With r2SCAN on HSE06 geometries, we obtain for a Nb-for-Zr substitution neighboring a Si-for-Zr substitution in baddeleyite (zirconia) (charge 0, spin 1/2, about C1 symmetry, nucleus: Zr with 7 O at 2.03 to 2.36 Å, 3.5 Å from the atom with the most spin) (remark: hardly checked against measurements for such a metal; the isotropic part lacks core polarization; in a test radical the isotropic part was over 25% off the all-electron value) an anisotropic component (A∥ − A_iso)/2 of the ⁹¹Zr hyperfine tensor of -0.51 MHz.